- SnO2 (P42/mnm) with Nb on 6.25% of the Sn sites (1.7×10²¹ cm⁻³), periodic array of neutral dopants, at the undoped r2SCAN lattice, site symmetry mmm: r²SCAN (remark: not checked against measurements) mean nearest-neighbor distance of Nb 2.037 Å, shortest nearest-neighbor distance of Nb 2.020 Å, longest nearest-neighbor distance of Nb 2.045 Å, displacement of Nb from the lattice site 0.00 Å, magnetic moment per dopant 0.77 μB, mean nearest-neighbor distance of the replaced atom in the undoped host 2.064 Å